formula; symmetry; theory; electronic density of states at the Fermi level N(E_F) [per eV per atom]
V2AgS4; C2/m; r2SCAN; 0.37